Simulation summary

orthorhombic HfNiGe [Pnma], (100) facet, outermost layer Hf, subsurface Ni by DFT-r2SCAN => surface relaxation Δz of the outer Hf atoms (relative to the slab center, outward positive) -0.35 Å
orthorhombic Gd$_4$GeO$_8$ [Pnma], (100) facet, outermost layer 2 O, subsurface Gd and Ge by DFT-r2SCAN => surface relaxation Δz of the outer O atoms (relative to the slab center, outward positive) 0.00 Å
trigonal SrIrTeO$_6$ [P312], (0001) facet, outermost layer a half layer of Sr, subsurface 3 O by DFT-r2SCAN => surface relaxation Δz of the outer Sr atoms (relative to the slab center, outward positive) -0.47 Å
HfTi2O [Cmmm], (110) surface, ending in half a plane of O over Ti by DFT-r2SCAN => surface relaxation Δz of the outer O atoms (relative to the slab center, outward positive) -0.21 Å